Computed values

transition-state theory on optB88-vdW//r²SCAN+rVV10 gives the reaction O-H* + Hf(MeCp)2Me(OMe) → O-Hf(MeCp)2(OMe)* + CH4 (Hf(MeCp)2Me(OMe) = methoxo(methyl)bis(methylcyclopentadienyl)hafnium) at a full inhibitor layer of bis(dimethylamino)dimethylsilane (bound by SiMe2(NMe2)2 + H* → SiC4H12N* + C2H7N; 1.7 per nm²) on amorphous HfO2 with 6.7 OH per nm² (1.19 nm² cell, gas at 10 Pa) (remark: not checked against measurements; a surface atom is drawn up, over an unknown barrier; an unconfirmed saddle; one patch of a glass that a learned potential made; with estimated vibrations) a log10 of the rate constant of the reaction from the adsorbed state in s⁻¹ (250 °C) of -9.0.

transition-state theory on optB88-vdW//r²SCAN+rVV10 gives the reaction O-H* + Hf(MeCp)2Me(OMe) → O-Hf(MeCp)2(OMe)* + CH4 (Hf(MeCp)2Me(OMe) = methoxo(methyl)bis(methylcyclopentadienyl)hafnium) at a full inhibitor layer of (dimethylamino)trimethylsilane (bound by SiMe3(NMe2) + H* → SiC3H9* + C2H7N; 2.8 per nm²) on a-SiO2 (4.1 OH/nm²) (1.45 nm² supercell, gas pressure 10 Pa) (remark: not checked against measurements; a structure isn't fully relaxed; from a constrained structure, not a true saddle; one patch of a glass that a learned potential made; the slab has a lower form; with estimated vibrations) a log10 of the rate constant of the reaction from the adsorbed state in s⁻¹ (250 °C) of -21.7.